First-principles data

Compound  Case  Theory  Remark  Result
a free-standing (111) film of 8 cation layers cut from polar orthorhombic (Pca21) ZrO2  polar axis c, with 4 H2O taken up on each face per 46 Å² cell  r²SCAN+rVV10  not checked against measurements  ⟨M–O⟩ bond length of 3-coordinated O at the positive polar (P⁺) termination 2.12 Å; average Bader charge of O_3c on the P+ surface -1.32 e; ⟨M–O⟩ bond length of 4-coordinated O at the positive polar (P⁺) termination 2.21 Å; average Bader charge of O_4c on the P+ surface -1.35 e; average M–OH bond length for OH attached to 1 metal center at the P+ surface 2.14 Å; average Bader charge of OH coordinated to 1 cation on the positively polarized surface -0.71 e
slab model of the orthorhombic Pca21 Hf₀.₅Zr₀.₅O₂ (101) surface (free-standing, 8 cation layers)  P ∥ c, alternating Hf/Zr planes, 3 H₂O(ads) per face and 1 H⁺ moved (P+ face → P− face) per 37 Å²  r²SCAN+rVV10  not checked against measurements  mean cation–O bond length for 3-coordinate O on the negatively polarized surface 2.12 Å; Bader charge averaged over O atoms bound to 3 cations on the face with negative polarization charge -1.32 e; average M–OH bond length for OH attached to 1 metal center at the P− surface 2.11 Å; mean q_Bader of OH bound to 1 cation (P− surface) -0.70 e; mean distance from OH to its 2 neighboring cations at the surface with negative polarization charge 2.19 Å; mean net charge from Bader analysis of OH with 2 cation neighbours on the polarisation's negative face -0.70 e
a free-standing (111) film of 5 cation layers cut from cubic P-43m HfO2  with 4 H2O taken up on each face per 44 Å² cell  r²SCAN+rVV10  not checked against measurements; the film left that phase as it relaxed, and what it became depends on the search; some molecules are loosely bound and turn easily; sensitive to the arrangement of H  mean M–(μ_3-O) bond distance on the face with the lower vacuum energy level 2.12 Å; avg. O Bader charge (bound to 3 cations, lower-E_vac face) -1.32 e; mean M–(μ_4-O) bond distance on the face with the lower vacuum energy level 2.20 Å; avg. O Bader charge (bound to 4 cations, lower-E_vac face) -1.35 e; average bond length of OH bonded to 1 cation on the surface with the lower vacuum level 2.06 Å; average partial charge (Bader) on OH attached to 1 cation on the face where the vacuum level is lower -0.69 e